Computed values

clean (110) facet of W, reaction Hf(NMe2)4 → Hf(NMe2)3* + NMe2* (Hf(NMe2)4 = tetrakis(dimethylamido)hafnium) at a full inhibitor layer of isopropanol (bound by iPrOH → C3H7O* + ½ H2; 4.0 per nm²), in-plane cell area 1.48 nm², pressure of the gas 10 Pa by transition-state theory on optB88-vdW//r2SCAN+rVV10 (remark: not checked against measurements; from a constrained structure, not a true saddle; with estimated vibrations) => log k (base 10, k in s⁻¹) for the surface reaction from the adsorbed state at 250 °C -15.5
scandium trialuminide (#221), randomly located aluminum vacancy defects (V_Al), Al-site fraction 16%, overall site fraction 12.0/100, no phonons, direction-averaged by PBEsol + Kubo-Greenwood (remark: not checked against measurements) => residual electrical resistivity 115 μΩ·cm, residual resistivity per unit defect concentration 9.6 μΩ cm per % of sites
hydroxylated α-Al₂O₃(0001) with a bridging OH density of 15.3 nm⁻², band of the O-H stretch of hydrogen-bonded OH bonded to two Al and Hf (2 modes per cell) at the reacting site after the step O-H* + HfCl4 → O-HfCl3* + HCl, 1.4 nm² per periodic cell by GGA-PBEsol (remark: not checked against measurements; the product may have lower forms; rough, from few k-points) => per-cell infrared absorption intensity summed over x and y in the surface plane 2100 km/mol
diamond cubic Si (Fd-3m), Sb on Si's site next to a vacancy of Si, net spin 1 μB at charge 0 and 0 μB at charge -1, in a metastable form at charge 0 by r²SCAN (remark: the spin is unsure; may be a broken-symmetry spin state; it has rearranged away from the named sites; a lower electronic state was found; a real capture probably passes through an excited state; one vibration describes it poorly; such barriers missed their lab check, and real ones can be far lower) => electron capture barrier Eb (classical, CCD, initial charge state q = 0) 0.08 eV
amorphous Al₂O₃/amorphous SiO₂ heterostructure, Al atom (bonded to 1 F at 1.74 Å, 3 O at 1.76 to 2.09 Å and 1 Si at 2.40 Å; bonded to the added F; 2.2 Å into the amorphous Al2O3 from the interface) at an O vacancy with added F (charge -1; 1.1 Å into the amorphous Al2O3 from the interface) in a stack by r2SCAN ΔSCF on HSE06 geometries (remark: atoms' shifts narrowly missed their lab check; one small model of the interface; atoms move off their sites; the frozen core made Al's shifts 12% off in test molecules) => EB(Al 2p, with defect) − EB(Al 2p, same atom without defect) -0.65 eV
clean (111) facet of Cu, full inhibitor layer of butanoic acid (bound by nPrCOOH → C4H7O2* + ½ H2), grafting density 6.1 molecules/nm², 1.48 nm² simulation cell by r2SCAN+rVV10 => widest opening diameter with the most weakly bound molecule removed 2.0 Å, projected vdW area of the molecules per unit surface area, overlaps counted once 1, maximum pinhole diameter 0.2 Å, average adsorbate height above the surface (to the top atom of each molecule) 6.7 Å
a-InGaZnO₄ (low density, 5.53 g/cc), O atom (bonded to 1 Ga and 2 Zn at 1.86 to 1.95 Å), pristine, quenched model 5 by LAK on r2SCAN geometries (remark: such values missed their lab check; a learned potential made the glass) => ¹⁷O NMR quadrupolar coupling parameter C_Q 3.26 MHz
O vacancy with added 2 F near the interface of SiO2 on the polar faces of 4H-SiC, 0.9 Å into a-SiO₂ from interface 1 (a-SiO₂ on Si-face (0001) 4H-SiC) by HSE06 (remark: one site in one model; not checked against measurements) => passivation energy (negative if exothermic) relative to molecular F₂, for EF at the 4H-SiC mid-gap -7.60 eV, passivation reaction energy (negative if exothermic) from 2 HF, releasing H2 (Fermi level at mid-gap of 4H-SiC) -1.79 eV
a shorted capacitor of tetragonal (P4mm) PbZr0.5Ti0.5O3 (001) between Pt(001) electrodes, 17 cation planes thick, ending in (Zr,Ti)O2, ordered alloy, fcc Pt strained to fit the film, abrupt single-domain model, at the interface that the polarization points toward by r2SCAN+rVV10 (remark: not checked against measurements) => area-normalised count of contacts from film titanium to electrode platinum 12.6 per nm², d_min(Ti_film–Pt_electrode) 2.93 Å, avg. contact length, film Ti to electrode Pt 2.93 Å, area-normalised count of contacts from film zirconium to electrode platinum 12.6 per nm², d_min(Zr_film–Pt_electrode) 2.96 Å, avg. contact length, film Zr to electrode Pt 2.96 Å
isolated system of one neutral potassium atom and one neutral mercury atom, lowest electronic state found, relative to the separated-atom limit by scalar-relativistic ωB97M-V (remark: not checked against measurements) => pair interaction energy at an interatomic distance of 0.7 Å 701.1 eV, pair interaction energy at an interatomic distance of 0.8 Å 421.2 eV, pair interaction energy at an interatomic distance of 0.9 Å 262.3 eV, pair interaction energy at an interatomic distance of 1 Å 169.4 eV, pair interaction energy at an interatomic distance of 1.1 Å 112.5 eV, pair interaction energy at an interatomic distance of 1.2 Å 76.14 eV
unsupported ultrathin film of alpha-phase Ga₂O₃ (corundum, R3̄c) consisting of 8 cation layers parallel to (011̄2), 1 adsorbed HF per face per 27 Å² surface unit cell, indices based on a 5.0 × 5.0 × 13.4 Å unit cell by r2SCAN on r2SCAN+rVV10 geometries (remark: not checked against measurements; sensitive to the arrangement of H) => magnitude of the vacuum potential step across the slab 0.00 eV
molybdenum (#229), isolated 0.67 nm thick (110) slab, 3 layers of atoms, upper face decorated with ordered hydrogen adatoms (7.1 nm⁻²), J ∥ [11̄1̄], T = 300 K by RPBE on rescaled r2SCAN geometries (remark: not checked against measurements) => conductance per unit width in the ballistic limit 11.8 G₀/nm, ballistic conductance per unit area 1.35 ×10¹⁵ S/m², ballistic conductance per unit area relative to bulk 1.11, ratio of electrical conductivity to that of the bulk for a common constant relaxation time 0.728, fraction of the adsorbate-free film's ballistic conductance along the same lattice direction 0.860
splitting of AlH₂(CH₃)* into AlH₂* + CH₃* on the mixed aluminum/iridium-terminated IrAl(110) surface by optB88-vdW//rev-vdW-DF2 (remark: the same calculation in rev-vdW-DF2 missed its lab check; the barrier may be far too high, as the path may not begin at the reactant's lowest pose) => TS energy vs. gas-phase reactant -2.26 eV
amorphous Si₃N₄ film surface with NH₂ and NH site densities of 4.3 and 4.3 nm⁻², respectively, reaction N-[C3H7Cl2Si]* + Hf(NMe2)4 → N-Hf(NMe2)3* + [C3H7Cl2Si]NMe2 (Hf(NMe2)4 = tetrakis(dimethylamido)hafnium) at a full inhibitor layer of trichloro(propyl)silane (bound by Si(nPr)Cl3 + H* → SiC3H7Cl2* + HCl; 2.6 per nm²), less one molecule per cell,, in-plane cell area 1.16 nm² by HSE06-D3(BJ)//r2SCAN+rVV10 (remark: not checked against measurements; its edge-sharing tetrahedra may be unusually reactive; one patch of a glass that a learned potential made; the slab has a lower form) => reaction energy to the adsorbed products, relative to the separated reactants -0.50 eV
monoclinic hafnium dioxide (#14), Taᵢ, net magnetization 1 μB (q = -2), 0 μB (q = -3) by DD-r2SCAN + one-dimensional multiphonon theory with HSE06 coupling (remark: one charge is never the lowest (negative U); the carrier changes its orbital on the way; such values missed their lab check badly, and real capture can be far faster) => σn(T = 300 K) for direct multiphonon capture of an electron at a defect of charge -2 9.1e-21 cm²
gas-phase reaction V(OiPr)4 → V(OH)(OiPr)3 + propene by ωB97M(2)//PBE0-D3(BJ) (remark: not checked against measurements) => HTS − H_reactants at 298 K, single step 244.1 kJ/mol
gas-phase reaction Mo(cyclo[CH2CHCHCHCHCHCH])(CO)2 + Si(NH2)4 → MoH(cyclo[CH2CHCHCHCHCHCH])(NHSi(NH2)3)(CO)2, second reactant: a molecular model of an amino group; surface modeled: silicon nitride by PW6B95-D3(BJ)//ωB97X-D3(BJ) (remark: not checked against measurements) => enthalpy of activation at 298 K (singlet pathway, from separated reactants) 25.7 kJ/mol
cubic diamond (carbon), Hᵢ-S_C, charge +1, atom: C with 3 C at 1.51 to 1.56 Å and 1 S at 1.71 Å, 1.7 Å from the defect by HSE06 ΔSCF on r2SCAN geometries (remark: such values missed their lab check) => C 1s core-level shift relative to the perfect crystal 0.98 eV
the gas-phase dissociative electron attachment e⁻ + In(SiCl3)Cl2 → InCl2⁻ + SiCl3 by PBE0-D3(BJ)//ωB97X-D3(BJ) (remark: not checked against measurements) => thermochemical threshold at 0 K -0.79 eV
the reaction Al(N(CH3)2)(Me-amd)* → Al(N(CH3)2)* + Me-amd* on Al/Rh-terminated RhAl(110), Me-amd: N,N'-dimethylacetamidinate by r2SCAN+rVV10//rev-vdW-DF2 (remark: the same calculation in rev-vdW-DF2 missed its lab check) => forward activation barrier from the adsorbed reactant 1.15 eV
one Pb adatom on free-standing graphene with a V2(H)4 divacancy, i.e. one H bonded to each of the 4 rim atoms by r2SCAN+rVV10 (remark: this method missed its lab check) => binding strength at the deepest site, measured from the isolated atom (positive if bound) 0.96 eV, saddle-point energy for permeation relative to the free atom 3.04 eV, ΔE at the most stable site vs. bulk Pb 2.14 eV, energy at the through-sheet saddle point with respect to bulk lead 6.14 eV, energy relative to an adatom on the pristine sheet at its deepest site -0.49 eV, ETS for penetration vs. adatom on the pristine sheet 3.51 eV
AlCl on Co(0001), slab cell with a surface area of 0.85 nm² by rev-vdW-DF2 (remark: a forced packing, past saturation; the program warned about an electronic state) => work function at a coverage of 11.8 per nm² 4.67 eV, Δq_Bader per adsorbate (mean, negative for electron gain) at 11.8 nm⁻² 0.87 e
dissociation step *CH₃C(O)₂CHC(CH₃)O → *CH₃C(CH)O + *CH₃C(O)O on the (111) facet of Ir by RPBE//rev-vdW-DF2 => forward activation barrier from the adsorbed reactant 0.12 eV
CH₃C* → CH₃* + C* on Co/Si-terminated CoSi(100) by optB88-vdW//rev-vdW-DF2 (remark: not checked against measurements; the surface itself rearranges) => energy change of the surface reaction, each species adsorbed on its own 0.90 eV